DFT results

defect chalcopyrite HgIn2Te4 in I-4 by PBEsol+D3 -> calculated energy gap 0.51 eV [measured: band gap = 0.86 eV (defect chalcopyrite, 298 K, structure assignment uncertain)]
CsRbSn2O3 in R-3m, +2.4% shear strain between [1-100] and [0001] by GGA-PBEsol -> calculated energy gap 0.95 eV
HfZrN2O in I4mm, same cell size and shape as HfTiN2O by HSE -> calculated energy gap 2.73 eV
MgSc2Rh in P4/mmm by GGA-PBEsol -> calculated energy gap 0.00 eV